Q: What does transition-state theory on r²SCAN+rVV10 give for the reaction N-H* + Ru(EtCp)(NC4H4) → N-Ru(EtCp)* + pyrrole (Ru(EtCp)(NC4H4) = (ethylcyclopentadienyl)(pyrrolyl)ruthenium) at a full inhibitor layer of acetic acid (bound by AcOH + NH2* → C2H3O2* + NH3; 4.3 per nm²) on amorphous Si3N4 with 4.3 NH2 and 4.3 NH per 100 Å² of surface (1.16 nm² cell, gas at 10 Pa) (remark: not checked against measurements; its edge-sharing tetrahedra may be unusually reactive; one patch of a glass that a learned potential made; the slab has a lower form; with estimated vibrations)?
A: The 250 °C desorption rate constant of the gaseous product, as log10(k/s⁻¹) is 8.5 and the lg of the reactive collision probability at the surface at 250 °C is -19.0.

Q: What does transition-state theory on r²SCAN+rVV10 give for the reaction O-H* + MoO2Cl2 → O-MoO2Cl* + HCl at a full inhibitor layer of acetylacetone (enol) (bound by Hacac → C5H7O2* + H*; 0.7 per nm²) on amorphous SiO2 film surface with an areal OH density of 4.1/nm² (1.45 nm² cell, gas at 10 Pa) (remark: not checked against measurements; one patch of a glass that a learned potential made; the slab has a lower form; with estimated vibrations)?
A: The 400 °C desorption rate constant of the gaseous product, as log10(k/s⁻¹) is 12.2 and the lg of the reactive collision probability at the surface at 400 °C is -2.7.